At the HSE06-D3//r2SCAN+rVV10 level, CF2/Si(100)-(2×1)-Br (one Br bonded to each dimer atom) (coverage 0.85 per nm², reacted: its C on 2 Si, inserted into a surface bond, and in the surface 1 Si-Si bond opened) (remark: not checked against measurements; other products may be lower) shows a reactive adsorption energy from the gas (negative if exothermic) of -1.60 eV.

At the r2SCAN+rVV10 level, AlEt3 adsorbed on bare GaN(10-10) (coverage 1.01 per nm², reacted: split into AlC2H5 (on Ga and N) and 2 × C2H5 (on Ga), 2 Al-C bonds opened) (remark: not checked against measurements; counts from the monomer, though the vapour can be largely dimers; other products may be lower) shows a reactive adsorption energy from the gas (negative if exothermic) of -3.83 eV.